We ran DFT-r2SCAN on Mg3Al2S6 (R3, No. 146) and found that its volume is 23 Å³/atom. We ran DFT-HSE06 on Sr2TiRuO6 (I4/m, No. 87) ((001) biaxial strain, ε = +2.4%) and found that its net moment is 0.2 μB/atom. When h-boron nitride (P6_3/mmc, No. 194) (+1.6% strain applied along the [11-20] axis) is calculated with rev-vdW-DF2, the mean electron mass is 0.52 m_e. We ran HSE06@PBE on a sheet of MoW3S2Se6 (remark: doubtful) and found that its ionization energy is 5.6 eV. We ran DFT-PBEsol on MoRu (P-6m2, No. 187) and found that its volume is 14 Å³/atom. We ran DFT (LDA) on TaNbN2 (P3m1, No. 156) and found that its density of states within about 0.2 eV of the Fermi level is 0.254 states/eV per atom and its mean Fermi velocity is 3.267 10⁵ m/s. We ran DFT-PBEsol on HfZrMn4 (P63mc) (spins ferromagnetic) and found that its lattice constant a is 4.844 Å, its lattice constant c is 8.060 Å, its density is 9.925 g/cm³ and its mean distance to the nearest neighbour is 2.543 Å. We ran DFT-PBEsol on Zn2PI (R3m, No. 160) (at a pressure of 1 GPa) and found that its lattice constant a is 4.009 Å, its lattice constant c is 20.97 Å, its density is 4.927 g/cm³, its mean distance to the nearest neighbour is 2.383 Å, its shortest distance from Zn to its first shell of neighbours is 2.240 Å and its longest distance from Zn to its first shell of neighbours is 2.316 Å. We ran DFT-PBEsol on TiO2(B) (C2/m) (+2.4% biaxial strain in the (001) plane) and found that its longest distance from Ti to its first shell of neighbours is 2.147 Å and its strain normal to the (001) plane is -1.702 %. When β-germanium nitride is calculated with DFT-PBEsol, the mean electron mass is 0.24 m_e. When InAl2Sb3 (P3m1, No. 156) is calculated with PBE+D4, the hole mass (harmonic mean over directions) is 0.095 m_e. When Na2MnSiO5 (P4/nmm, No. 129) is calculated with DFT-r2SCAN, the calculated gap between filled and empty bands at the mesh's k-points, which can be wider than the band gap (0 if under 0.1 eV) is 1.43 eV. We ran PW91 on yttrium oxyselenide (Y2O2Se) (I4/mmm, No. 139) (remark: doubtful: it includes the strain energy of another functional's geometry) and found that its energy of formation is -3.2 eV/atom. We ran DFT-r2SCAN on VTaGe4 (Pmc21) (+2% uniaxial strain along [001]) and found that its density of states within about 0.4 eV of the Fermi level is 0.530 states/eV per atom, its energy relative to the unstrained cell is 3.606 meV/atom and its uniaxial stress, positive in tension is 3.935 GPa. We ran HSE06@PBE on a 2D sheet of gallium(II) sulfide (GaS) (with the lattice vectors of GaSe) and found that its calculated band gap is 2.3 eV. We ran DFT-r2SCAN on A15 Mo3Si (Pm-3n) and found that its bulk modulus is 265 GPa.